DFT results

crystal	space group	case	functional	magnetic moment [Bohr magnetons per atom]
Mn2Ag2AlS6	-	(010)-oriented film, around 10 Å in thickness, indices relative to the ordered structure's axes, outermost S exchanged for Te	HSE06	0.45
IrCo4	I4/m	(110) surface, 7.9 Å film	r²SCAN	1.79